First-principles data

BeZnS2 (Pmn21), (010) face, thickness t = 14.5 Å by HLE17 → electron affinity 3.35 eV
ThRuSi3 (I4mm), Si-site Ge (4-fold site), 1 in every 15 substituted by DFT-r2SCAN → lattice constant a 4.240 Å, lattice constant c 9.912 Å, mean distance from the doped site to its 4 nearest neighbours 2.539 Å, change in volume per atom 0.686 %
Ti3Pd4In2 (P-3m1), (10-10) face, thickness t = 15.4 Å by DFT-HSE06 (remark: doubtful) → work function 4.14 eV
Ti2Co3NiSi2Ge2 (C2) by DFT-r2SCAN → density of states within about 0.4 eV of the Fermi level 0.674 states/eV per atom, energy of mixing from Ti2Co3NiSi4 and Ti2Co3NiGe4 in the C222 structure 2.097 meV/atom
Sc4RhPd2Ag (R-3m), (10-10) face, thickness t = 6.7 Å by optB88-vdW → density of states within about 0.2 eV of the Fermi level 0.845 states/eV per atom
PdNi2Ag3In9 (P3m1) by WC → density of states within about 0.4 eV of the Fermi level 0.318 states/eV per atom
AsSe2 (C2/m) by HSE06+D3(BJ) → computed widest gap near the Fermi level 1.113 eV, computed gap between filled and empty levels 1.113 eV
Hf4AuSnN2 (P-6m2), neutral Hf antisite on the Sn site, vs. pure elements, 32 atoms/cell by PET-OMat-S (machine-learned potential) → formation energy 0.52 eV